{"compound": "bare TiN(100) versus amorphous SiO2 with 4.1 OH per nm²", "system": "initial uptake of ZrCl4 with no inhibitor, precursor at 10 Pa", "method": "transition-state theory on optB88-vdW//r2SCAN+rVV10 (no better than guessing on published processes)", "remark": "r2SCAN+rVV10 missed its lab check on sticking probabilities; first steps on ideal surfaces, not a film's selectivity; one patch of a glass that a learned potential made; the slab has a lower form; this approach missed its lab check on selectivity; uptake on TiN(100) may be too high", "log₁₀(r(TiN(100))/r(SiO2)), T = 150 °C": 0.0, "log₁₀(r(TiN(100))/r(SiO2)), T = 250 °C": 0.0, "log₁₀(r(TiN(100))/r(SiO2)), T = 350 °C": 0.1}